Simulation summary

When a (11-1)-oriented surface of IrTe$_3$ in No. 14 is calculated with r2SCAN+rVV10, the surface energy per unit area is 0.67 J/m2. We ran DD-r2SCANH with spin-orbit coupling on B$_2$AsP in No. 122 and found that its calculated E$_g$ is 1.87 eV. When CdInGaGeN$_4$ in No. 7 is calculated with r2SCAN meta-GGA, the volume is 13.2 Å³ per atom. We ran r2SCAN+rVV10 on AgZnAuSiTe$_4$ in No. 82 and found that its net magnetization is 0.00 Bohr magnetons per atom. When MgNiP$_2$O$_7$ in No. 1 is calculated with r2SCAN+U, the mass density is 3.65 g cm⁻³ and the energy relative to competing phases is 20 meV per atom. We ran r2SCAN meta-GGA on InGaTe$_2$ in No. 186 and found that its heat of formation is -0.44 eV atom⁻¹. We ran r2SCAN+U on Mg$_4$VO$_5$ in No. 164 (temperature: 300) and found that its four-phonon scattering fraction for heat-carrying modes at room temperature from the Boltzmann transport equation with r2SCAN+U is 9.6 %, its MFP above which phonons contribute half of κ$_L$ at room temperature from the Boltzmann transport equation with r²SCAN+U is 24.5 nm and its gain in phonon thermal conductivity at room temperature with a single isotope per element (r2SCAN with a Hubbard U) is 10.8 %. We ran strained cells' stresses (r2SCAN+rVV10) on chalcopyrite AgInTe$_2$ and found that its longitudinal elastic constant supplied to AMSET is 63 GPa. When LiAl$_3$O$_4$(OH)$_2$ in No. 160 is calculated with r2SCAN, for one domain at 0 K, the magnitude of the longitudinal piezoelectric coefficient d$_{33}$ along c is 24.9 pC/N. When AlMoF$_6$ in No. 148 (temperature: 300, mass of: Al, mass: 184.0) is calculated with Boltzmann equation in r2SCAN+U+rVV10, with Al's mass set to 184 (remark: without scattering by spins), the κ$_{lat}$,b(300 K) from r²SCAN+U BTE calculations with the mass of one atomic species changed is 13.57 W/mK and the phonon thermal conductivity in the c direction at room temperature from the BTE with r2SCAN+U force constants and an artificial mass for one element is 18.60 W/mK. When BiGa2O4 in I41/amd is calculated with r2SCAN meta-GGA, the energy width ΔE of the transparent range above the lowest plasmon resonance is 1.27 eV, the bandwidth of hyperbolic dispersion is 1.74 eV, the chroma √(a*² + b*²) is 48, the L* value is 47, the color coordinate a* is 43 and the b* value is 21. When GeSiS$_4$ in No. 115 (bands: hse06, direction: fastest, kelvin: 300, field: 100, length: 50) is calculated with ensemble Monte Carlo (on r2SCAN's valleys corrected by HSE06), the peak electron drift velocity is 1.45 10⁷ cm/s, the electric field to reach 90% of the maximum electron drift velocity is 110 kV/cm, the field E$_{peak}$ of maximum electron drift velocity is 160 kV/cm, the electron velocity roll-off from the peak field E$_p$ to 2E_p is 21 %, the electron drift velocity v$_d$ at E = 100 kV/cm is 1.22 10⁷ cm/s and the average carrier energy for electrons under a 100 kV/cm applied field is 0.078 eV. When ZnAsP in No. 33 is calculated with r2SCANh (remark: without LO-TO splitting), the highest optical phonon frequency at Γ is 398 cm^-1. When ZrV(BO3)2 in R-3 is calculated with r2SCAN meta-GGA, the heat of formation is -2.86 eV atom⁻¹. We ran r2SCAN+rVV10 on RbPrSe$_4$ in No. 5 and found that its shear modulus is 14 GPa and its Young's modulus is 36 GPa. We ran Boltzmann equation in PET-MAD, on a structure that the potential relaxed and DFT didn't on NaCuPdO$_2$ in No. 62 (temperature: 300) and found that its MLIP-BTE ⟨κ$_{lat}$⟩ at room temperature is 7.22 W/mK, its lattice thermal conductivity along the most conductive direction at room temperature from the Boltzmann transport equation with a machine-learned potential is 14.63 W/mK, its MLIP-BTE phonon thermal conductivity at room temperature, minimised over all directions is 2.26 W/mK, its κ$_L$,max/κ$_L$,min at room temperature (MLIP, BTE) is 6.47, its directionally averaged lattice thermal conductivity κ$_L$ of the isotopically pure crystal at room temperature from the phonon BTE with an ML potential is 7.40 W/mK and its avg. phonon linewidth/frequency (300 K, BTE, ML potential) is 1.60 %. When HfGe$_2$ in No. 70 is calculated with r2SCAN meta-GGA, the shear modulus is 88 GPa and the Young's modulus is 214 GPa. When PmPt$_2$B$_2$C in No. 139 is calculated with r2SCAN meta-GGA, the shear modulus is 89 GPa and the Young's modulus is 235 GPa. When CsNaGa$_2$Sb$_8$ in No. 31 (temperature: 600, bands: hse06, carriers: electrons, doping: 19) is calculated with strained cells' stresses (r2SCAN+rVV10), the longitudinal elastic constant supplied to AMSET is 46 GPa. When ThAsH in No. 187 (temperature: 300, mass of: As, mass: 30.0) is calculated with Boltzmann equation in r2SCAN, with As's mass set to 30, the off-diagonal share of the phonon thermal conductivity at room temperature from r2SCAN Boltzmann transport with one atomic species assigned a different mass is 0.03 %, the four-phonon contribution to the total scattering rate of heat-carrying phonons at room temperature with one element's mass modified (BTE, r2SCAN) is 5.4 %, the phonon MFP at 50% κ$_L$ accumulation at room temperature from the r2SCAN BTE with the atomic mass of one element modified is 150.5 nm, the lattice thermal conductivity along the a axis at room temperature from the Boltzmann transport equation in r2SCAN with the atomic mass of one element changed is 35.17 W/mK, the r2SCAN lattice thermal conductivity κ$_{lat}$ in the b direction at room temperature from the Boltzmann transport equation with one element's mass altered is 35.17 W/mK and the c-axis lattice thermal conductivity at room temperature from the Boltzmann transport equation in r2SCAN with the atomic mass of one element altered is 29.82 W/mK. When Ti$_2$SnO$_6$ in No. 162 (temperature: 300) is calculated with HSE06 hybrid DFT, the lattice thermal conductivity (LTC) along the highest-LTC direction, HSE06-BTE, 300 K is 7.70 W/mK, the mean phonon thermal conductivity κ$_{ph}$ at room temperature for isotopically pure material (Boltzmann transport, HSE06) is 7.57 W/mK, the fractional four-phonon scattering rate Γ$_4$/Γ$_{tot}$ of heat-carrying phonons at room temperature from the HSE06 Boltzmann transport equation (BTE) is 12.8 %, the cutoff MFP giving half of the total lattice thermal conductivity at room temperature by the BTE with the HSE06 hybrid functional is 68.3 nm, the κ$_{lat}$ (a axis, 300 K, HSE06 BTE) is 7.70 W/mK and the BTE-calculated LTC along the b axis at room temperature using HSE06 is 7.70 W/mK. We ran r2SCAN meta-GGA on CaCu$_2$Al in No. 194 and found that its mass density is 4.21 g cm⁻³, its energy relative to competing phases is -12 meV per atom, its atomization energy per atom is 3.65 eV atom⁻¹ and its density of states at the Fermi energy is 0.39 per eV per atom. We ran G₀W₀@HSE06 (with r2SCAN's spin-orbit coupling added) on TlNbI$_3$Br$_3$ in No. 146 (start: HSE06) and found that its minimum direct G0W0 band gap with spin-orbit coupling (HSE06 starting point) is 1.72 eV and its minimum direct gap minus fundamental gap (G0W0 on HSE06, with spin-orbit coupling) is 0.00 eV. We ran r2SCAN meta-GGA on Cd2ZnI6 in Cm and found that its heat of formation is -0.67 eV atom⁻¹. When NaLuF4 in I41/amd is calculated with r2SCAN meta-GGA, the net magnetization is 0.00 Bohr magnetons per atom. We ran r2SCAN meta-GGA on MgBe$_3$Se$_4$ in No. 215 and found that its mass density is 3.93 g cm⁻³, its energy relative to competing phases is 77 meV per atom and its atomization energy per atom is 3.90 eV atom⁻¹. When AlTi4N5 in I4/mmm is calculated with PBEsol with the coupling to phonons, the Sommerfeld constant γ is 17.37 mJ/(mol K²). We ran r2SCAN meta-GGA on LiCu$_2$PSe$_4$ in No. 82 and found that its calculated E$_g$ is 0.77 eV. We ran r2SCAN meta-GGA on Ti$_4$Nb$_5$Re in No. 83 and found that its α²F-weighted log-average phonon energy from r2SCAN is 14.0 meV, its r2SCAN London penetration depth λ$_L$ in the clean limit is 62 nm, its clean-limit coherence length is 18 nm, its Fermi-surface variation of the superconducting energy gap Δ calculated with r2SCAN is 23 % and its twice the first moment of the Eliashberg function α²F(ω) in r2SCAN is 324 meV². We ran r2SCAN+rVV10 on zinc-blende BePo in F-43m and found that its net magnetization is 0.00 Bohr magnetons per atom. We ran r2SCAN meta-GGA on the (133) surface of ZnSc8Hf6N15 in C2/m and found that its surface energy per unit area is 1.48 J/m2. When 2H-WS2 in P63/mmc (temperature: 300, mass of: S, mass: 127.6) is calculated with Boltzmann equation in r2SCAN+rVV10, with S's mass set to 127.6, the r2SCAN Boltzmann-transport lattice thermal conductivity κ$_{lat}$ at room temperature, averaged over x, y and z, with the mass of one element artificially changed is 42.73 W/mK, the r2SCAN Boltzmann-transport lattice thermal conductivity κ$_l$ along the best-conducting direction at room temperature after mass substitution on one element is 62.62 W/mK, the lowest directional κ$_L$ at room temperature (r2SCAN, phonon BTE, mass of one element altered) is 2.97 W/mK, the ratio of maximum to minimum directional lattice thermal conductivity at room temperature from the Boltzmann transport equation with r2SCAN and an altered atomic mass for one element is 21.12, the direction-averaged κ$_L$ at room temperature without isotope scattering (r2SCAN phonon BTE, modified atomic mass for one element) is 43.81 W/mK and the mean phonon Γ/ω at room temperature (r2SCAN BTE, atomic mass of one species altered) is 0.23 %.